Computed values

Within MACE-MPA-0 (machine-learned potential), In2GaScN4 [Pm] is found to have a cell volume per atom of 14.6 Å³/atom.
Within PET-MAD-S 1.6+D3(BJ) (machine-learned potential), rock-salt barium oxide (2 GPa) is found to have a cell volume per atom of 20.5 Å³/atom.